Calculated properties

Cd2MgS3 (P3m1), +3.6% biaxial strain in the (0001) plane by WC => hole effective mass (harmonic mean over directions) 0.419 m_0
LiPbSb (P4/nmm) by PET-OMAD-S+D3(BJ) (machine-learned potential) => bulk modulus K 44 GPa